First-principles data

HSE06 ΔSCF on r2SCAN geometries run on amorphous In-Ga-Zn-O (In:Ga:Zn = 5:1:3), Zn atom (neighbours O at 1.91, 1.98, 2.02 and 2.04 Å; nearest metal Zn at 2.99 Å; 3.75 Å from the defect) at interstitial H (charge +1; as a hydroxyl; nearest metals Zn at 2.4 Å, In at 2.5 Å, In at 2.8 Å, In at 3.0 Å and In at 3.1 Å) (remark: not checked against measurements; a learned potential made the glass; without the cell's charged background, about 0.2 eV higher per unit of positive charge) finished: core-level Zn 2p binding-energy shift (relative to its element's mean in the defect-free film) = 0.15 eV
LAK ΔSCF on r2SCAN geometries run on amorphous In-Ga-Zn-O (In:Ga:Zn = 3:1:2), Zn atom (neighbours O at 1.89, 2.03 and 2.08 Å; H at 1.63 Å; nearest metal Ga at 2.99 Å; 1.63 Å from the defect) at an O vacancy holding two H (charge 0; as two H on metals; the missing O was bonded to 1 In, 1 Ga and 2 Zn; nearest metals Zn at 1.9 Å, Ga at 1.9 Å, Zn at 2.2 Å, In at 2.8 Å and Ga at 3.4 Å) (remark: not checked against measurements; a learned potential made the glass) finished: core-level Zn 2p binding-energy shift (relative to its element's mean in the defect-free film) = -0.08 eV
r2SCAN ΔSCF run on monoclinic InGaZnO4 (No. 10), Zn on the Ga site next to In-site Hf (Zn(Ga)–Hf(In)), Ga and Zn ordered in rows, charge 0, on the In site with 6 O at 2.17 to 2.23 Å, atom: Zn with 5 O at 1.99 to 2.15 Å, part of the defect (remark: such values missed their lab check, which had only other elements) finished: core-level Zn 2p binding-energy shift (relative to the perfect crystal) = -0.28 eV, initial-state part of the Zn 2p shift (relative to the perfect crystal) = -0.30 eV, final-state (screening) part of the Zn 2p shift (relative to the perfect crystal) = 0.02 eV
HSE06 ΔSCF run on amorphous HfO2 on amorphous InGaZnO4, Zn atom (bonded to 5 O at 2.00 to 2.28 Å; 3.8 Å into the amorphous InGaZnO4 from the interface) in a stack (remark: atoms' shifts narrowly missed their lab check; one small model of the interface) finished: core-level Zn 2p binding-energy shift (relative to the mean line inside the amorphous InGaZnO4) = 0.15 eV
PBEsol ΔSCF on r2SCAN geometries run on ZnO, vacant O site (Vac(O)), charge 0, atom: Zn with 3 O at 2.00 Å, 1.7 Å from the defect (remark: such values missed their lab check, which had only other elements) finished: core-level Zn 2p binding-energy shift (relative to the perfect crystal) = 0.40 eV
HSE06 ΔSCF on r2SCAN geometries run on amorphous In-Ga-Zn-O (In:Ga:Zn = 1:3:2), Zn atom (neighbours O at 1.94, 1.95 and 2.14 Å; H at 1.67 Å; nearest metal Ga at 3.02 Å; 1.67 Å from the defect) at an O vacancy holding one H (charge +1; as H on metal; the missing O was bonded to 1 In, 1 Ga and 2 Zn; nearest metals Ga at 1.8 Å, Zn at 1.9 Å, In at 2.4 Å, Zn at 2.6 Å and Ga at 3.6 Å) (remark: not checked against measurements; a learned potential made the glass; without the cell's charged background, about 0.2 eV higher per unit of positive charge) finished: core-level Zn 2p binding-energy shift (relative to its element's mean in the defect-free film) = 0.31 eV
LAK ΔSCF on r2SCAN geometries run on amorphous In-Ga-Zn oxide (In:Ga:Zn = 1:1:2), Zn atom (with a share of the trapped electrons; neighbours O at 1.94, 2.02 and 2.02 Å; nearest metal In at 2.66 Å; 1.62 Å from the defect) at an O vacancy (charge 0; the missing O was bonded to 1 In, 1 Ga and 2 Zn; nearest metals Zn at 1.6 Å, In at 1.9 Å, Zn at 2.3 Å, Ga at 2.5 Å and Zn at 3.2 Å) (remark: not checked against measurements; a learned potential made the glass; it may ionize in a larger cell; includes a lasting rearrangement of the glass) finished: core-level Zn 2p binding-energy shift (relative to its element's mean in the defect-free film) = -0.54 eV
LAK ΔSCF on r2SCAN geometries run on amorphous InZnO_x (In/Zn = 1/3), Zn atom (neighbours O at 1.94, 1.98, 1.99 and 2.08 Å; nearest metal Zn at 2.69 Å), undefected host, quenched structure no. 4 (remark: not checked against measurements; a learned potential made the glass) finished: core-level Zn 2p binding-energy shift (relative to its element's mean in the defect-free film) = -0.15 eV
LAK ΔSCF on r2SCAN geometries run on amorphous In-Ga-Zn-O (In:Ga:Zn = 5:1:6), Zn atom (with a share of the trapped electrons; neighbours O at 1.93, 2.08 and 2.13 Å; nearest metal Zn at 2.46 Å; 1.64 Å from the defect) at an O vacancy holding one H (charge -1; as H on metal; the missing O was bonded to 1 In and 3 Zn; nearest metals Zn at 1.6 Å, Zn at 1.8 Å, In at 2.0 Å, Zn at 2.2 Å and Zn at 3.1 Å) (remark: not checked against measurements; a learned potential made the glass; it may ionize in a larger cell; metals trap two of the electrons, and in HSE06 such forms are almost never as stable as charge +1; without the cell's charged background, about 0.2 eV higher per unit of positive charge) finished: core-level Zn 2p binding-energy shift (relative to its element's mean in the defect-free film) = -0.28 eV
r2SCAN ΔSCF run on amorphous InZnO_x (In/Zn = 1/2), nearest metal to an H on metal at an O vacancy holding two H (charge 0) (remark: not checked against measurements; a learned potential made the glass) finished: core-level Zn 2p binding-energy shift (relative to its element's mean in the defect-free film, mean over 4 sites where that is Zn) = 0.06 eV, core-level Zn 2p binding-energy shift (relative to its element's mean in the defect-free film, lowest of 4 sites where that is Zn) = -0.22 eV, core-level Zn 2p binding-energy shift (relative to its element's mean in the defect-free film, highest of 4 sites where that is Zn) = 0.31 eV, scatter (1σ) of the core-level Zn 2p binding-energy shift (over 4 sites where that is Zn) = 0.22 eV
r2SCAN ΔSCF run on amorphous In-Ga-Zn-O (In:Ga:Zn = 2:1:1), metal with a share of the trapped electrons at an O vacancy (charge 0) (remark: not checked against measurements; a learned potential made the glass; some sites may ionize in a larger cell) finished: core-level Zn 2p binding-energy shift (relative to its element's mean in the defect-free film, highest of 5 sites where that is Zn) = 0.50 eV, scatter (1σ) of the core-level Zn 2p binding-energy shift (over 5 sites where that is Zn) = 0.27 eV
HSE06 ΔSCF on r2SCAN geometries run on amorphous In-Ga-Zn-O (In:Ga:Zn = 1:1:4), Zn atom (neighbours O at 1.90, 1.92, 1.99 and 2.13 Å; nearest metal Zn at 2.83 Å; 2.36 Å from the defect) at interstitial H (charge +1; as a hydroxyl; nearest metals Zn at 2.3 Å, Zn at 2.4 Å, Zn at 2.4 Å, Zn at 2.6 Å and Zn at 2.7 Å) (remark: not checked against measurements; a learned potential made the glass; includes a lasting rearrangement of the glass; without the cell's charged background, about 0.2 eV higher per unit of positive charge) finished: core-level Zn 2p binding-energy shift (relative to its element's mean in the defect-free film) = -0.20 eV